Computed values

rev-vdW-DF2//r2SCAN+rVV10 predicts that the reaction O-H* + HfI4 → O-HfI3* + HI at a full inhibitor layer of aniline (bound by aniline + OH* → C6H6N* + H2O; 4.2 per nm²) on a-HfO2 with an OH site density of 6.7 sites/nm² (1.19 nm² surface unit cell) (remark: not checked against measurements; one patch of a glass that a learned potential made; other bonds change too) has a reaction energy to the adsorbed products, relative to the separated reactants of 1.17 eV and a reaction energy to the fully separated products, referenced to the separated reactants of 0.34 eV. r2SCAN on HSE06 geometries gives the boron–phosphorus complex (B_Si–P_Si) in quartz (SiO2) (P3221) (charge -1, spin 1/2, about C1 symmetry, nucleus: B with 4 O at 1.46 to 1.49 Å, part of the defect, 2.83 Å from the atom with the most spin) (remark: this charge is never the stable one; in a test radical the isotropic part was over 25% off the all-electron value) an isotropic hyperfine parameter a for ¹¹B of -5.71 MHz and a dipolar hyperfine coupling T of ¹¹B (A∥ = a_iso + 2T) of 1.28 MHz. transition-state theory on RPBE//r2SCAN+rVV10 gives the reaction H2(g) + F* → H* + HF(g) (exchange with a surface group; the two bonds swap partners) at a surface Si atom on F-covered Si(001)-2×1 (surface cell area 2.36 nm²) (remark: not checked against measurements) a log10(rate/s⁻¹) per free site from the gas at 1 Torr, 400 °C of -12.0, a log10(rate/s⁻¹) per free site from the gas at 1 Torr, 600 °C of -8.3, a log10(rate/s⁻¹) per free site from the gas at 1 Torr, 800 °C of -5.9 and a log10(rate/s⁻¹) per free site from the gas at 1 Torr, 1000 °C of -4.3. scalar-relativistic r2SCAN gives the niobium–palladium neutral-atom pair in isolation (different orbitals for different spins, lowest state found) a mean-square total spin ⟨S²⟩ at a distance of 0.7 Å of 3.91, a mean-square total spin ⟨S²⟩ at a distance of 0.8 Å of 3.80, a mean-square total spin ⟨S²⟩ at a distance of 0.9 Å of 3.80, a mean-square total spin ⟨S²⟩ at a distance of 1 Å of 3.80, a mean-square total spin ⟨S²⟩ at a distance of 1.1 Å of 3.79 and a mean-square total spin ⟨S²⟩ at a distance of 1.2 Å of 3.76.